At the GFN1-xTB (tight binding) level, ordered Zr0.5Ti0.5Se2 (Cmmm, No. 65) (remark: doubtful: it relaxed to a cell whose proportions differ from the given one's by over 8%) shows a density of states within about 0.4 eV of the Fermi level of 0.887 states/eV per atom.

At the PBE+D3(BJ) level, WMoS2Te2 (P3m1, No. 156) shows a lattice constant a of 3.314 Å and a lattice constant c of 12.77 Å.

According to SevenNet-0 (machine-learned potential), B20 cobalt monogermanide has a formation energy of -0.24 eV per atom.

According to MACE-MPA-0 (machine-learned potential), LiFe2ZnAs2 (Pmma, No. 51) has a formation energy of -0.27 eV per atom.

According to PBEsol, Mg4SiGe3N8 (P1) (remark: doubtful: it includes the strain energy of another functional's geometry) has a formation energy of -0.85 eV per atom.

At the LDA level, a 2D sheet of CdGeI4 (Pm, No. 6) (3L) shows an ionization potential of 6.04 eV.

At the HSE06 level, a slab cut parallel to the (110) plane of mercury(II) selenide (~9 Å thick) shows an electron affinity of 4.49 eV.

According to MACE-MPA-0 (machine-learned potential), MnP-type nickel monosilicide(100) (Pnma, No. 62) (d_slab = 10.4 Å) has a surface energy of 2.04 J/m².